Simulation summary

rev-vdW-DF2 gives the reaction CH3CHCH2* → CH3CHCH* + H* on Cu(111) a breaking C-H bond distance at the TS of 1.73 Å, an imaginary frequency of the transition state (magnitude, rigid slab) of 1060 cm-1, a transition-state net Bader charge of the adsorbate of -0.28 e and a zero-point energy correction to the forward activation energy of -0.20 eV.